{"compound": "a-InGaZnO (In:Ga:Zn = 3:2:1)", "system": "O atom (of those within 4 Å) whose 1s level changes most at an O vacancy holding one H (charge -1; with two electrons trapped on metals)", "method": "HSE06 on r²SCAN geometries", "remark": "such values missed their lab check; a learned potential made the glass; most sites may ionize in a larger cell; some sites include a lasting rearrangement of the glass; most sites are probably less stable than at charge +1", "mean abs(C_Q) of ¹⁷O over 32 sites [MHz]": 4.11, "min abs(C_Q) of ¹⁷O over 32 sites [MHz]": 1.77, "¹⁷O C_Q magnitude (max of 32 sites) [MHz]": 7.03, "1σ scatter of absolute ¹⁷O C_Q values over 32 sites [MHz]": 1.37, "8-site mean of the magnitude of C_Q = eQV_zz/h for O-17 bound to 2 In and 1 Ga [MHz]": 4.83, "mean ¹⁷O abs(C_Q), 3 sites bonded to 2 In, 1 Ga and 1 Zn [MHz]": 3.24}
{"compound": "a-InGaZnO (In:Ga:Zn = 1:3:6)", "system": "hydroxyl's O at interstitial H (charge +1)", "method": "r2SCAN meta-GGA", "remark": "such values missed their lab check; a learned potential made the glass; some sites aren't minima in HSE06; some sites include a lasting rearrangement of the glass", "mean abs(C_Q) of ¹⁷O over 31 sites [MHz]": 5.36, "min abs(C_Q) of ¹⁷O over 31 sites [MHz]": 2.62, "¹⁷O C_Q magnitude (max of 31 sites) [MHz]": 7.36, "1σ scatter of absolute ¹⁷O C_Q values over 31 sites [MHz]": 1.25, "7-site mean of the magnitude of C_Q = eQV_zz/h for O-17 bound to 1 Ga and 1 Zn [MHz]": 6.09, "3-site mean of the magnitude of C_Q = eQV_zz/h for O-17 bound to 1 Ga and 2 Zn [MHz]": 5.40}
{"compound": "low-density amorphous InGaZnO4 (5.24 g/cm³)", "system": "O atom (of those within 4 Å) whose 1s level changes most at an O vacancy (charge +2)", "method": "HSE06 on r²SCAN geometries", "remark": "such values missed their lab check; a learned potential made the glass; some sites aren't minima in HSE06; most sites include a lasting rearrangement of the glass", "mean abs(C_Q) of ¹⁷O over 35 sites [MHz]": 4.64, "min abs(C_Q) of ¹⁷O over 35 sites [MHz]": 1.95, "¹⁷O C_Q magnitude (max of 35 sites) [MHz]": 7.33, "1σ scatter of absolute ¹⁷O C_Q values over 35 sites [MHz]": 1.53, "3-site mean of the magnitude of C_Q = eQV_zz/h for O-17 bound to 2 In and 1 Ga [MHz]": 5.38}